Calculated properties

When a shorted capacitor of tetragonal (P42/nmc) Hf0.5Zr0.5O2 (100) between Ta-ended TaN(111) electrodes (8 cation planes thick, ordered alloy, clamped to the polar phase's lattice, pseudocubic indices, fourfold axis in the plane along the polar phase's long axis, rock-salt TaN strained to fit the film, abrupt single-domain model, at the narrower of its two interfaces) is calculated with r2SCAN+rVV10 (remark: not checked against measurements; some inner layers became distorted; an electrode reconstructed; the film reconstructed here), the areal density of contacts from the film's Hf to the electrode's Ta is 12.6 per nm², the shortest length of contacts from the film's Hf to the electrode's Ta is 2.98 Å and the mean length of contacts from the film's Hf to the electrode's Ta is 3.31 Å.